Simulation summary

With DFT-r2SCAN, we obtain for Ta on an interstitial site at the Shockley partial with a 90° angle between Burgers vector and dislocation line in silicon (space group Fd-3m) (Burgers vector 1/6⟨112⟩, line along ⟨110⟩, glide plane (111), core structure: glide set, with the double-period reconstruction, one defect per 15.4 Å of line) a nearest-neighbor distance of Ta in bulk, q = 0 of 2.45 Å, a Löwdin charge of Ta in the bulk, charge state 0 of 0.03 e, a Hirshfeld moment on the Ta atom in the bulk crystal (q = 0) of 0.33 Bohr magnetons and a relaxation volume in the bulk, charge state 0 of 6.5 Å³. Calculations on Cr on Al's site in α-Al2O3 (space group R-3c) (in its lowest form at each charge) with DFT-r2SCAN (remark: the supercell may bias an open shell's anisotropy; not checked against measurements) yield a lowest eigenvalue of the elastic dipole tensor in charge state 0 (positive for lattice expansion) of 4.7 eV, an intermediate eigenvalue of the elastic dipole tensor in charge state 0 (positive for lattice expansion) of 5.3 eV and a maximum eigenvalue of the elastic dipole tensor P_ij for q = 0 (positive = expansive) of 5.3 eV.